First-principles data

- Ga3PSe3 (space group R3m): HSE06 hybrid DFT minimum direct CB1–CB2 splitting near the CBM (HSE06, up to 5 eV) 0.04 eV, heavier-carrier mean m* from HSE06 0.43 m_0
- chalcopyrite ZnGeP₂ (space group No. 122): HSE06 hybrid DFT minimum direct CB1–CB2 splitting near the CBM (HSE06, up to 5 eV) 0.00 eV
- chalcopyrite MgSiAs2 (space group I-42d): HSE06 hybrid DFT minimum direct CB1–CB2 splitting near the CBM (HSE06, up to 5 eV) 0.73 eV